At the r2SCAN + harmonic transition-state theory level, diffusion of interstitial S in Si2 Zr1 [#63] (S sitting on an Si site, Si displaced, lowest-diffusivity direction, parallel to [010]) (remark: not checked against measurements; one saddle of the network is mostly a move of host atoms, with an assumed prefactor; most of the impurity would be trapped at vacancies, so a measured diffusivity would be lower) shows a common logarithm of the diffusion constant in m² s⁻¹ at 100 °C of -37.4, a common logarithm of the diffusion constant in m² s⁻¹ at 400 °C of -23.8, a common logarithm of the diffusion constant in m² s⁻¹ at 800 °C of -17.5, an apparent activation energy of the diffusion coefficient at 400 °C of 2.26 eV and a log₁₀ of the diffusivity prefactor in m²/s at 400 °C of -6.8.

According to r2SCAN + harmonic transition-state theory, diffusion of interstitial Ar in Si1 Ti1 [#62] (∥ [010], fastest axis) (remark: not checked against measurements; the small cell strains the interstitial, raising its energy; the small cell strains the saddle, raising its energy; the barrier for three-dimensional diffusion is at rougher settings; one hop wasn't confirmed by a DFT saddle, so a barrier may be higher; most of the impurity would be trapped at vacancies, so a measured diffusivity would be lower) has a common logarithm of the diffusion constant in m² s⁻¹ at 100 °C of -24.9, a common logarithm of the diffusion constant in m² s⁻¹ at 400 °C of -16.6, a common logarithm of the diffusion constant in m² s⁻¹ at 800 °C of -12.7, an apparent activation energy of the diffusion coefficient at 400 °C of 1.38 eV and a log₁₀ of the diffusivity prefactor in m²/s at 400 °C of -6.3.